La2Rh4Ge3Sb (P-4m2); DFT (r2SCAN); ρλ product along the least favorable axis 47.0 ×10⁻¹⁶ Ω m²
BaGa7 (C2/m); DFT (r2SCAN); ρλ product along the least favorable axis 31.4 ×10⁻¹⁶ Ω m²
PdPt9In2 (P4/mmm); DFT (r2SCAN); ρλ product along the least favorable axis 14.6 ×10⁻¹⁶ Ω m²
YRhAl11 (C2/m); DFT (r2SCAN); ρλ product along the least favorable axis 18.0 ×10⁻¹⁶ Ω m²
YbRu2 (P6_3/mmc); DFT (r2SCAN); ρλ product along the least favorable axis 12.8 ×10⁻¹⁶ Ω m²; spin polarization of the current 42 %
Ta2MoIr (P4/mmm); DFT (r2SCAN); ρλ product along the least favorable axis 12.4 ×10⁻¹⁶ Ω m²
SrAuAl6 (P4/mmm); DFT (r2SCAN); ρλ product along the least favorable axis 26.0 ×10⁻¹⁶ Ω m²
Zr2NiRh (P2_1/m); DFT (r2SCAN); ρλ product along the least favorable axis 14.8 ×10⁻¹⁶ Ω m²
Sc7CCl12 (R3); DFT (r2SCAN); ρλ product along the least favorable axis 162 ×10⁻¹⁶ Ω m²; spin polarization of the current -100 %
Hf4CO (I4_1md); DFT (r2SCAN); ρλ product along the least favorable axis 36.3 ×10⁻¹⁶ Ω m²
La6IrSb2 (P-62m); r2SCAN+rVV10; ρλ product along the least favorable axis 45.6 ×10⁻¹⁶ Ω m²; spin polarization of the current 5 %
Y2Pt3GaSn4 (P-4m2); DFT (r2SCAN); ρλ product along the least favorable axis 49.9 ×10⁻¹⁶ Ω m²
ScMgCu4Zn2 (P4/mmm); DFT (r2SCAN); ρλ product along the least favorable axis 10.4 ×10⁻¹⁶ Ω m²
La2Ru2CP2 (C2/m); DFT (r2SCAN); ρλ product along the least favorable axis 29.8 ×10⁻¹⁶ Ω m²
Y6Ir2Ga (Immm); DFT (r2SCAN); ρλ product along the least favorable axis 47.3 ×10⁻¹⁶ Ω m²
Y3ScMg (C2/m); DFT (r2SCAN); ρλ product along the least favorable axis 165 ×10⁻¹⁶ Ω m²
V5GaSi2 (I4/mcm); DFT (r2SCAN); ρλ product along the least favorable axis 25.7 ×10⁻¹⁶ Ω m²
Re6IrPd (P-6m2); DFT (r2SCAN); ρλ product along the least favorable axis 12.5 ×10⁻¹⁶ Ω m²
Ca5Pt (C2/m); DFT (r2SCAN); ρλ product along the least favorable axis 35.0 ×10⁻¹⁶ Ω m²; spin polarization of the current -8 %
LaY2SnC (P4/mmm); DFT (r2SCAN); ρλ product along the least favorable axis 26.4 ×10⁻¹⁶ Ω m²
Sc2Co2In (Cmmm); DFT (r2SCAN); ρλ product along the least favorable axis 35.7 ×10⁻¹⁶ Ω m²; spin polarization of the current 32 %
Y4AuGa3 (Pmm2); DFT (r2SCAN); ρλ product along the least favorable axis 63.0 ×10⁻¹⁶ Ω m²
CaSc4Pd5 (P4/mmm); DFT (r2SCAN); ρλ product along the least favorable axis 19.7 ×10⁻¹⁶ Ω m²
Ag2Zn7 (Cmcm); DFT (r2SCAN); ρλ product along the least favorable axis 14.4 ×10⁻¹⁶ Ω m²
Ba2Pt2Au (C2/c); DFT (r2SCAN); ρλ product along the least favorable axis 59.5 ×10⁻¹⁶ Ω m²
SrCa3Ru4O12 (Pm); DFT (r2SCAN); ρλ product along the least favorable axis 27.9 ×10⁻¹⁶ Ω m²; spin polarization of the current -100 %
HfWGa (Pmmn); DFT (r2SCAN); ρλ product along the least favorable axis 25.4 ×10⁻¹⁶ Ω m²
Ba2PdP2 (C2/m); r2SCAN+rVV10; ρλ product along the least favorable axis 140 ×10⁻¹⁶ Ω m²
SrFe2Ge2 (C2/m); DFT (r2SCAN); ρλ product along the least favorable axis 59.6 ×10⁻¹⁶ Ω m²
Mn3Ni12Si (P4/mmm); DFT (r2SCAN); ρλ product along the least favorable axis 15.7 ×10⁻¹⁶ Ω m²; spin polarization of the current 56 %
FePt3 (Cmmm); DFT (r2SCAN); ρλ product along the least favorable axis 11.3 ×10⁻¹⁶ Ω m²; spin polarization of the current 23 %
La12Pd5In (Immm); DFT (r2SCAN); ρλ product along the least favorable axis 34.5 ×10⁻¹⁶ Ω m²